Simulation summary

When CeN (space group Fm-3m) is calculated with r²SCAN+D3, the spin moment of Ce is 0.57 μB.

When CeWO4Cl (space group Pc) is calculated with revPBE+D3 (remark: D3 may have made this false), the spin moment of Ce is 0.88 μB.

We ran revPBE on CeCoIn5 (space group P4/mmm) and found that its spin moment of Ce is 0.76 μB and its spin moment of Co is 0.09 μB.

When Tl2CeP2S7 (space group P21/c) is calculated with r2SCAN, the spin moment of Ce is 0.98 μB.

When CeNi2Al3 (space group P6/mmm) is calculated with r²SCAN+rVV10, the spin moment of Ce is 0.54 μB.

We ran BEEF-vdW on Ce3Ga3Ge2O10S3 (space group P-62c) and found that its spin moment of Ce is 0.94 μB.

When CeIn3 (space group Pm-3m) is calculated with LAK, the spin moment of Ce is 1.07 μB. Measurements on CeIn3 (Pm-3m) find an ordered moment of 0.65 μB (AuCu3 type, for Ce).

When CeCo3B2 (space group P6/mmm) is calculated with PBE+D3, the spin moment of Ce is 0.00 μB and the spin moment of Co is 0.00 μB.

When A-type Ce2O3 is calculated with PBE, the spin moment of Ce is 0.81 μB.

When CeRu2Si2 (space group I4/mmm) is calculated with PBE+D3, the spin moment of Ce is 0.34 μB.

We ran r²SCAN+rVV10 on CeRhIn5 (space group P4/mmm) and found that its spin moment of Ce is 0.94 μB. Experimentally, it has an ordered moment of 0.8 μB (for Ce, incommensurate helix, moments in a-b plane).

When NaCeP2Se6 (space group P21/c) is calculated with MS2, the spin moment of Ce is 1.00 μB.

We ran optB86b-vdW on monazite CePO4 and found that its spin moment of Ce is 0.94 μB.